First-principles data

[Mg(HPO4)(H2O)5] in aqueous solution, octahedral, singlet, ligand bound by 1 phosphoryl O, protonated at phosphoryl O; ligand, in any protonation state: phosphate
functional: ωB97M-V/SMD//B3LYP-D4 with no outer waters
Wiberg bond order from Mg to the ligand's phosphoryl O: 0.12
Wiberg bond order from Mg to water: 0.09